hydroxylated (-111) surface of monoclinic ZrO2 with 4.5 bridging OH groups per nm², F atom (bonded to Zr of the surface; F-surface Zr 2.20 Å) of reacted NF3 (split into NO (with O from the slab, with no bond to the surface) and 3 × F (on Zr)), coverage = 0.75/nm2 by HSE06 ΔSCF on r²SCAN+rVV10 geometries (remark: its lab check passed, but had no case like this; other products may be lower; less sure, as electrons probably drifted into a level that the hole pulls down) → fluorine 1s ionisation energy referred to the adsorbate-free surface's vacuum level after calibration against a single measured line 688.74 eV